Simulation summary

CsP2AtO8 (C2/m, no. 12)
functional: r2SCAN
electron effective mass along the b axis: 0.39 m₀
effective electron mass at 11° to the a direction: 20 m₀

Cd2Si2As3P (C2)
functional: r2SCAN
electron mass 11° off the ab-plane normal: 0.18 m₀
electron effective mass along the b axis: 0.19 m₀
effective electron mass at 11° to the a direction: 0.24 m₀

Cs2RaBr4 (I-42d)
functional: r2SCAN+rVV10
ab-plane effective electron mass: 0.34 m₀
c-axis electron effective mass: 0.31 m₀

OsTlNa2Br8 (P2/m, no. 10)
functional: r2SCAN+rVV10
electron effective mass along the b axis: 0.50 m₀
me* along [10−1]: 0.57 m₀
me* (9° from [101]): 31 m₀